Calculated properties

1. hydroxylated α-cristobalite SiO₂(101) (single silanols, 4.9 OH/nm²), reaction O-SnBr3* + H2O → O-SnBr2(OH)* + HBr (co-reactant's ligand exchange; following O-H* + SnBr4 → O-SnBr3* + HBr; the grafted Sn is bonded to one O of the surface), lateral cell size 1.63 nm²: HSE06-D3(BJ)//r²SCAN+rVV10 with a ωB97M-V cluster correction (remark: r2SCAN+rVV10 missed its lab check on barriers) activation barrier (from the adsorbed state) 1.29 eV, transition-state energy (relative to the separated reactants) 0.34 eV, reverse barrier (from the adsorbed products) 0.17 eV, overall barrier (largest rise from any state to a later one, desorption included) 1.54 eV
2. aqueous reaction H15FSi10 (SMILES F[SiH]1[SiH]2[SiH2][SiH]3[SiH2][SiH]([SiH2]2)[SiH2][SiH]1[SiH2]3) + HOCl → HCl + H15FOSi10 (SMILES F[SiH]1O[SiH]2[SiH2][SiH]3[SiH2][SiH]([SiH2]2)[SiH2][SiH]1[SiH2]3), non-ionized species at 1 mol·L⁻¹ in pure water, solvent not modeled explicitly: DLPNO-CCSD(T)/CBS//B3LYP-D4 plus ωB97M-V/SMD solvation (remark: checked against only a few measurements) Gibbs energy of reaction at 25 °C -415.4 kJ/mol